Zr2Ni (space group No. 140), pressure: 4.5 GPa by PW91 → D(E) averaged from about 0.2 eV below to about 0.2 eV above EF 1.042 states/eV per atom
TiReS2Te2 (space group No. 187), pressure: 1 GPa by r2SCAN+rVV10 → D(E) averaged from about 0.2 eV below to about 0.2 eV above EF 0.733 states/eV per atom
Nb4MoN5 (space group No. 166) by PW91 (remark: doubtful) → D(E) averaged from about 0.2 eV below to about 0.2 eV above EF 0.498 states/eV per atom
Pt2Ir2SiGe3 (space group Pm) by r²SCAN → D(E) averaged from about 0.2 eV below to about 0.2 eV above EF 0.141 states/eV per atom
Li2AsCl (space group No. 187), pressure: 4 GPa by LDA (remark: doubtful) → D(E) averaged from about 0.2 eV below to about 0.2 eV above EF 0.091 states/eV per atom
FeCoB2 (space group No. 31) by LDA → D(E) averaged from about 0.2 eV below to about 0.2 eV above EF 0.655 states/eV per atom, spin polarisation near the Fermi level -67.51 %, maximum atom-resolved spin moment 1.044 Bohr magnetons
Cu5AuSn2 (space group No. 38), ε_biax = -0.5% in the (010) plane by GGA-PBEsol → D(E) averaged from about 0.2 eV below to about 0.2 eV above EF 0.260 states/eV per atom
BaSrRu2O6 (space group Imm2), +2.25% shear strain between [001] and [100] by GGA-PBE → D(E) averaged from about 0.2 eV below to about 0.2 eV above EF 0.394 states/eV per atom, spin polarisation near the Fermi level -39.43 %, maximum atom-resolved spin moment 1.329 Bohr magnetons, energy difference ΔE with respect to the unstrained lattice 1.075 meV atom⁻¹, stress in shear 1.296 GPa